First-principles data

Within hybrid DFT (HSE06), ordered In0.5Ga0.5AlSe0.5S2.5 (space group Pm) (remark: doubtful: it includes the strain energy of another functional's geometry) is found to have an energy of mixing ΔE_mix (reference states: InGaAl2Se6 and InGaAl2S6, both in space group Pm) of 8.648 meV per atom.